crystal, symmetry, functional, remark, energy of mixing from MoTe2 and WTe2 in the P-6m2 structure [meV/atom]
Mo3WTe8, P-6m2, DFT (LDA), doubtful: it includes the strain energy of another functional's geometry, -0.931